DFT results

crystal, space group, case, method, remark, result
Mo4W5, I4/mmm, "(100) biaxial strain, ε_∥ = -3%, ε_⊥ = 0", EAM (force field), -, wavenumber of the lowest-lying optical phonon at the Brillouin zone centre (negative if imaginary) 118.0 cm⁻¹
K2Ga2S2TeSe, Pm, -, GGA-PBEsol, without LO-TO splitting, top zone-centre optical mode 463 cm⁻¹
ordered In0.6Al0.4P, R3m, -, GGA-PBEsol, -, wavenumber of the lowest-lying optical phonon at the Brillouin zone centre (negative if imaginary) 41.27 cm⁻¹
ordered CaTe0.2Se0.8, Immm, -, MACE-MPA-0 (machine-learned potential), -, volume per atom 27.8 A^3/atom